{"compound": "Σ5 (210) symmetric tilt grain boundary about the [001] axis in L12 Al3Sc, with Co substituting for Al", "system": "0.89 solute atoms per nm²", "method": "PBEsol", "remark": "not checked against measurements", "segregation energy from the same sort of site in bulk Al3Sc (negative if bound) (most stable site) [eV]": -1.07}
{"compound": "gas-phase reaction WO(OEt)4 → WO(OEt)3 + OEt", "method": "a collision-limit estimate on r²SCAN-D4//PBE0-D3(BJ)", "remark": "not checked against measurements", "log10 of an upper bound on the high-pressure rate constant in s⁻¹ (200 °C)": -19.4, "log10 of an upper bound on the high-pressure rate constant in s⁻¹ (300 °C)": -12.3, "log10 of an upper bound on the high-pressure rate constant in s⁻¹ (400 °C)": -7.4}
{"compound": "interstitial O in amorphous Ga-Zn oxide (Ga:Zn = 1:5)", "system": "at a site where it rests at charge 0 as a peroxide ion, with O bonded to Ga at 1.93 Å, Zn at 2.03 Å, Zn at 2.18 Å, and O bonded to Zn at 2.07 Å, Ga at 2.25 Å, Fermi level at the conduction band minimum, against ½O2", "method": "DD-PBE0", "remark": "a learned potential made the glass; not checked against measurements, and a related check on crystals missed; one site in one model", "formation energy (charge 0) [eV]": 1.13, "formation energy (charge -2) [eV]": -2.24}
{"compound": "indium gallium oxide (amorphous, 3 In per 1 Ga)", "system": "In atom (bonded to 5 O and 1 H; to 6 O without the defect; 2.23 Å from the defect) at an O vacancy holding one H (charge +1; as H on metal; the missing O was bonded to 3 In and 1 Ga; nearest metals In at 2.0 Å, In at 2.2 Å, In at 2.3 Å, Ga at 2.9 Å and In at 3.7 Å)", "method": "r²SCAN", "remark": "not checked against measurements; a learned potential made the glass; without the cell's charged background, about 0.2 eV higher per unit of positive charge; with the core hole its sign may differ", "initial-state In 1s binding-energy shift (relative to its element's mean in the defect-free film) [eV]": 0.42, "initial-state In 1s binding-energy shift (relative to the same atom without the defect) [eV]": 0.15}
{"compound": "gaseous RuMeF⁻", "system": "anion of: fluoro(methyl)ruthenium", "method": "ωB97M-V//ωB97X-D3(BJ)", "remark": "a structure keeps a stray imaginary mode", "ground-state spin multiplicity": 4}
{"compound": "Ba-doped monoclinic HfO2 (P21/c) with Ba on 3.12% of cation sites and charge-compensating vacancies on 1.56% of O sites", "system": "clamped to the polar phase's (001) plane at +3% biaxial strain, in its own lowest orientation, one quasi-random Hf31BaO63 cell", "method": "r²SCAN+rVV10", "remark": "not checked against measurements", "mean static permittivity (at fixed strain)": 18.1, "static permittivity normal to the film (at fixed strain, with its long axis in the film's plane and its twofold axis in the film's plane)": 19.5, "mean optical permittivity": 4.54, "lowest principal static permittivity (at fixed strain)": 15.4, "middle principal static permittivity (at fixed strain)": 19.0, "highest principal static permittivity (at fixed strain)": 19.8}
{"compound": "indium zinc oxide (amorphous, 1 In per 3 Zn)", "system": "O atom (bonded to 2 In and 2 Zn at 1.95 to 2.24 Å), defect-free, quenched sample 4", "method": "HSE06 on r²SCAN geometries", "remark": "such values missed their lab check; a learned potential made the glass", "quadrupole coupling C_Q of ¹⁷O [MHz]": -1.65}
{"compound": "chlorine substituting for oxygen in amorphous indium gallium oxide with In:Ga = 1:2", "system": "at an O site originally bonded to Ga at 1.83 Å, In at 2.06 Å, In at 2.15 Å", "method": "HSE06 (relaxed in HSE06)", "remark": "a learned potential made the glass; not checked against measurements; one site in one model", "transition level below conduction band (+1/-1) [eV]": -0.31}
{"compound": "AlMgY", "space_group": "P-62m", "system": "r2SCAN structure", "method": "r²SCAN+SOC + Boltzmann transport with a constant relaxation time", "remark": "the same calculation in r2SCAN missed its lab check on Hall coefficients for a constant mean free path; the mean Hall coefficient's sign depends on the scattering that is assumed; so anisotropic that a polycrystal's value can lie far from the mean", "ordinary weak-field Hall coefficient at 295 K (negative if electron-like) (field along a) [×10⁻¹⁰ m³/C]": -13.1, "ordinary weak-field Hall coefficient at 295 K (negative if electron-like) (field along c) [×10⁻¹⁰ m³/C]": 50.2, "ordinary weak-field Hall coefficient at 295 K (negative if electron-like) (averaged over directions) [×10⁻¹⁰ m³/C]": 8.02}
{"compound": "reactant-side complex (gas-phase oxidative addition, Co(CO)2(NO) + Si2H6 → Co(SiH3)2(CO)2(NO))", "system": "singlet", "method": "ωB97X-D3(BJ)", "remark": "spin-contaminated", "entropy at 298 K and 1 bar relative to the separated reactants [J/(mol K)]": -163.3, "Co-H distance (additional bond between the two reactants) [Å]": 1.65, "Co-H Mayer bond order (additional bond between the two reactants)": 0.33, "total Hirshfeld charge on the first reactant's atoms [e]": -0.03, "magnitude of the net spin population on the first reactant's atoms": 0.00}
{"compound": "Ir", "space_group": "Fm-3m", "system": "I diffusing interstitially, on the way I takes a site of Ir and pushes that atom out", "method": "RPBE on rescaled r²SCAN geometries", "remark": "not checked against measurements; the small cell strains the interstitial, raising its energy; the small cell strains the saddle, raising its energy", "migration barrier for diffusion in three dimensions (without zero-point energy) [eV]": 1.56, "migration barrier for diffusion in three dimensions (with zero-point energy from r2SCAN) [eV]": 1.55}
{"compound": "HfO2/SiO2 on (001) Si0.75Ge0.25 coherently strained to silicon", "system": "O vacancy (charge 0; at the Si0.75Ge0.25/SiO2 interface at the channel's upper face; nearest its centre are Si at 1.3 Å, Si at 1.3 Å and O at 2.2 Å) in a stack", "method": "PBEsol on HSE06 geometries", "remark": "atoms' shifts narrowly missed their lab check; one small model of the interface; the alloy is an ordered stand-in", "initial-state Si 2p binding-energy shift caused by the defect (one atom 4.2 Å from the defect's centre) [eV]": -0.02}
{"compound": "N on O's site in a stack of amorphous Ta2O5 between TiN(001) electrodes with 5.2 more O per nm²", "system": "2.0 Å from the electrode's outer plane at interface 1, at a site bonded to 1 Ta + 1 Ti, 8.6×10¹³ per cm²", "method": "LAK", "remark": "one site in one model", "number of Bader electrons that the electrode gains from the defect": -0.21, "Bader charge of the N atom [e]": -1.35}
{"compound": "CH3CNHCH3* dissociation to CH3CNHCH2* + H* at the (10-15) surface of ruthenium", "method": "harmonic transition-state theory on RPBE//rev-vdW-DF2", "log10 of the forward rate constant in s⁻¹ (200 °C)": 4.1, "log10 of the forward rate constant in s⁻¹ (300 °C)": 5.5, "log10 of the forward rate constant in s⁻¹ (400 °C)": 6.5, "log10 of the backward rate constant in s⁻¹ (300 °C, per site at unit coverages)": 4.9}
{"compound": "In2Ca4N", "space_group": "I41/amd", "system": "r2SCAN structure", "method": "r²SCAN+SOC", "product ρλ of resistivity and mean free path (constant mean free path, along a) [×10⁻¹⁶ Ω m²]": 28.0, "product ρλ of resistivity and mean free path (constant mean free path, along c) [×10⁻¹⁶ Ω m²]": 133, "product ρλ of resistivity and mean free path (constant mean free path, from the conductivity's mean over directions) [×10⁻¹⁶ Ω m²]": 38.0}
{"compound": "4H-SiC", "space_group": "P63mc", "system": "N on C's site next to P on C's site, 4H polytype, charge 0, on the C site with 4 Si at 1.89 Å and the C site with 4 Si at 1.88 to 1.90 Å, atom: Si with 2 C at 1.87 to 1.88 Å, 1 N at 1.93 Å, 1 P at 2.29 Å and 3 Si at 2.47 to 2.65 Å, 1.9 Å from the defect", "method": "PBEsol ΔSCF on r²SCAN geometries", "remark": "such values missed their lab check; the frozen core may make Si's shifts 10 to 20% too large", "core-level Si 2p binding-energy shift (relative to the same site in the perfect crystal) [eV]": -0.37, "core-level Si 2p binding-energy shift (relative to the mean over Si's sites in the perfect crystal) [eV]": -0.39}
{"compound": "amorphous Ga2O3", "system": "O atom (neighbours Ga at 1.93 Å (which has 5 O), Ga at 1.97 Å (4 O), Ga at 1.99 Å (5 O); 2.79 Å from the defect) at an O vacancy (charge +1; the missing O was bonded to 3 Ga; nearest metals Ga at 1.7 Å, Ga at 1.9 Å, Ga at 2.5 Å, Ga at 3.0 Å and Ga at 3.5 Å)", "method": "r²SCAN", "remark": "not checked against measurements; a learned potential made the glass; this form is never the stable one in HSE06", "isotropic ¹⁷O hyperfine coupling [MHz]": -47.5, "principal ¹⁷O hyperfine value (smallest in size) [MHz]": -36.6, "principal ¹⁷O hyperfine value (middle in size) [MHz]": -36.9, "principal ¹⁷O hyperfine value (largest in size) [MHz]": -69.0}
{"compound": "α-PbO2-type TiO2 with 1 Sc and 1 P both substituting for Ti per 8 formula units", "system": "lowest arrangement found, stress-free, space group P1", "method": "HSE06 on r²SCAN+rVV10 geometries", "remark": "not checked against measurements; the α-PbO2-type cell is partly reconstructed; the α-PbO2-type cell's phonons weren't tested", "calculated band gap [eV]": 4.23}
{"compound": "H-covered GaN(0001)", "system": "reaction H2O(g) + H* → OH* + H2(g) (exchange with a surface group; the molecule's H atom bonds to the surface group's H atom, and the rest of the molecule stays on the surface) at a surface Ga atom, H on three top atoms in four, 1.05 nm² cell", "method": "rev-vdW-DF2//r²SCAN+rVV10", "remark": "not checked against measurements", "adsorption energy before reaction (negative if bound) [eV]": -1.18, "reaction energy (from the separated reactants to the separated products) [eV]": -0.38, "reaction energy (from the separated reactants to the adsorbed products, before desorption) [eV]": -0.54, "desorption energy of the gaseous product [eV]": 0.16}
{"compound": "gas-phase reaction TiCpCl3 → TiCl3 + Cp", "method": "r²SCAN+rVV10//PBE0-D3(BJ)", "remark": "not checked against measurements", "reaction enthalpy at 298 K [kJ/mol]": 322.1}
{"compound": "Au_4 cluster adsorbed on Mo(110)", "system": "lowest heaped or upright form", "method": "r²SCAN+rVV10", "shortest Au-Au distance within the cluster [Å]": 2.70, "shortest distance to a surface Mo atom [Å]": 2.69, "net Bader charge on the cluster [e]": -1.68, "net Hirshfeld spin moment on the cluster [μB]": 0.0, "adhesion energy against the free cluster frozen in this shape (positive if bound) [eV]": 10.65}
{"compound": "amorphous SiO2 terminated with free OH groups at 1.4 per nm²", "system": "etch step (*O)3SiF + HCl(g) → (*O)2SiClF + *OH (HCl breaking the Si-O back bond), at the Si that starts bonded to F at 1.58, O at 1.63, O at 1.63 and O at 1.65 Å, whose 1.65 Å bond breaks, 1.45 nm² cell", "method": "HSE06-D3(BJ)//r²SCAN+rVV10", "remark": "one patch of a glass that a learned potential made; one site of one small amorphous model; the surface is metastable, as it has a lower form", "calculated gap of the thin slab with its surface states (before the step) [eV]": 6.94, "highest occupied level of the slab (before the step, relative to vacuum) [eV]": -8.98, "lowest unoccupied level of the slab (before the step, relative to vacuum) [eV]": -2.03}
{"compound": "ligand redistribution MoF6(g) + TiCl4(g) → MoClF5(g) + TiCl3F(g)", "method": "PW6B95-D3(BJ)//ωB97X-D3(BJ) (ωB97X-V for some structures)", "remark": "not checked against measurements", "transition-state enthalpy at 298 K (relative to the separated reactants, singlet path, step 1 of 2) [kJ/mol]": 33.9}
{"compound": "partially Cl-substituted Si(100)-(2×1):H (one H per dimer atom, 3.4 H nm⁻² exchanged for Cl)", "system": "reaction H(surface) + HCl(g) → Cl(surface) + H2(g), 1.18 nm² cell", "method": "rev-vdW-DF2//r²SCAN+rVV10", "remark": "r2SCAN+rVV10 missed its lab check on metals", "mean reaction energy (from zero up to this coverage) [eV]": -0.84, "mean reaction energy (from 1.7 per nm² up to this coverage) [eV]": -0.83}
{"compound": "ligand redistribution Co(CH2CHCH2)(CO)3(g) + Si2H6(g) → CoH(CO)3(g) + CH2CHCH2SiH2SiH3(g)", "method": "ωB97M-V//ωB97X-D3(BJ)", "remark": "not checked against measurements", "reaction enthalpy at 298 K [kJ/mol]": 64.8, "Gibbs energy of reaction at 100 °C and 1 bar [kJ/mol]": 48.6, "Gibbs energy of reaction at 200 °C and 1 bar [kJ/mol]": 44.5, "Gibbs energy of reaction at 300 °C and 1 bar [kJ/mol]": 40.5, "Gibbs energy of reaction at 400 °C and 1 bar [kJ/mol]": 36.4}
{"compound": "glassy Al2SiO5", "system": "one H2 molecule, at one cell's bottleneck, in a ring of 4 Al, 4 Si and 8 O atoms, centred 1.62 Å from the nearest atom of the undisturbed glass, closest contact H to O 1.94 Å", "method": "rev-vdW-DF2 on r²SCAN+rVV10 geometries", "remark": "not checked against measurements; a learned potential made the glass", "barrier to permeation (highest point of the easiest path through the glass, relative to the free gas) [eV]": 1.34, "barrier to diffusion (highest point of the easiest path through the glass, relative to the lowest site) [eV]": 1.44}
{"compound": "the gas-phase dissociative electron attachment e⁻ + SnMe2(NH2)2 → SnMe(NH2)2⁻ + CH3", "method": "PBE0-D3(BJ)//ωB97X-D3(BJ)", "remark": "not checked against measurements", "thermochemical threshold energy at 0 K [eV]": 1.04}
{"compound": "polar orthorhombic (Pca21) HfO2 with Ca on 6.25% of the cation sites and compensating vacancies on 3.12% of the O sites", "system": "stress-free, one quasi-random Hf30Ca2O62 cell, single domain, axis 1 the long one and 3 along the polarization as counted from fluorite", "method": "PBEsol", "remark": "not checked against measurements", "elastic constant C44 [GPa]": 83, "elastic constant C55 [GPa]": 76, "elastic constant C66 [GPa]": 109}
{"compound": "low-density a-InGaZnO4 model with ρ = 5.53 g·cm⁻³", "system": "O atom (bonded to 2 In, 1 Ga and 1 Zn at 1.87 to 2.41 Å), defect-free, quenched sample 4", "method": "LAK on r²SCAN geometries", "remark": "such values missed their lab check; a learned potential made the glass", "quadrupole coupling C_Q of ¹⁷O [MHz]": -2.33}
{"compound": "gas-phase dissociative electron attachment e⁻ + SiMe3(iPr) → SiMe3 + iPr⁻", "method": "PBE0-D3(BJ)//ωB97X-D3(BJ)", "remark": "not checked against measurements", "thermochemical threshold energy at 0 K [eV]": 3.80}
{"compound": "Mo–O bond cleavage in MoO2(OH)-OMoO2OH (MoO3 cluster model) by HF2⁻ and NH4⁺ in aqueous solution", "system": "3 further explicit waters, etchant at 1 mol/L, its parts already together, a path on which the metal first binds the new group", "method": "PBE0-D3(BJ)/SMD//B3LYP-D4", "remark": "this method missed its lab check; the metal has fewer neighbors than in many solids, so may react far more easily than its film; the metal may hold too few waters; ωB97M-V's barriers on metals are below measured ones; forms with a further bridge, which can be much lower, were left out", "Gibbs energy barrier at 25 °C (largest rise from the reactants or any minimum reached first) [kJ/mol]": 24.2, "log10 of the Eyring rate per bond in s⁻¹ (25 °C, 1 mol/L of preassociated etchant)": 8.6}
{"compound": "intermediate of the gas-phase ligand exchange WH2Cp2 + AlCl3 → WH2CpCl + AlCpCl2", "system": "singlet, with both the old and the new bonds", "method": "ωB97X-D3(BJ)", "W-C distance (bond that the reaction breaks) [Å]": 2.25, "W-C Mayer bond order (bond that the reaction breaks)": 2.48, "Al-Cl distance (bond that the reaction breaks) [Å]": 2.26, "Al-Cl Mayer bond order (bond that the reaction breaks)": 0.66, "W-Cl distance (bond that the reaction forms) [Å]": 2.54, "W-Cl Mayer bond order (bond that the reaction forms)": 0.54}